Calculated properties

We ran r2SCAN meta-GGA on an In atom (neighbours O at 2.07, 2.09, 2.13, 2.14 and 2.24 Å; nearest metal In at 3.01 Å; 5.65 Å from the defect) at an O vacancy (charge +1; the missing O was bonded to 3 In; nearest metals In at 1.9 Å, In at 2.0 Å, In at 2.6 Å, Ga at 2.9 Å and In at 3.1 Å) in low-density a-InGaZnO4 model with ρ = 5.53 g·cm⁻³ (remark: a learned potential made the glass; this form is never the stable one in HSE06) and found that its s-orbital spin population in the atom's PAW sphere is 0.001 electrons, its spin-up minus spin-down p occupancy of the atom's PAW sphere is 0.000 electrons and its d-orbital spin population in the atom's PAW sphere is 0.001 electrons.

When the reaction Rh(EtCp)* → Rh* + (EtCp)* on Rh(211) is calculated with r2SCAN+rVV10//rev-vdW-DF2 (remark: this method puts whole depositions too far uphill; the slab's lower magnetic state isn't used), the reaction energy at infinite separation of the adsorbed species is 0.14 eV.

We ran rev-vdW-DF2 on SiH3N(CH3)2* → SiH2N(CH3)2* + H* on O-precovered, Si-terminated tetragonal MoSi2(112) (12.1 O/nm²) (1.24 nm² cell) (remark: the layer has a lower arrangement that the search missed; the surface itself rearranges; may include a further rebuilding of the surface) and found that its transition-state Si–H bond length for the bond being broken is 1.88 angstrom, its absolute value of the transition-state imaginary frequency, frozen slab is 169 cm-1, its net Bader charge of the adsorbate at the transition state is 0.01 e and its ZPE(TS) − ZPE(reactant state) is -0.08 eV.

We ran ωB97M-V//ωB97X-D3(BJ) on the gas-phase dissociative electron attachment e⁻ + HfPh(OMe)3 → HfPh(OMe)2 + OCH3⁻ (remark: not checked against measurements) and found that its thermodynamic energy threshold E_thr at 0 K is 3.88 eV.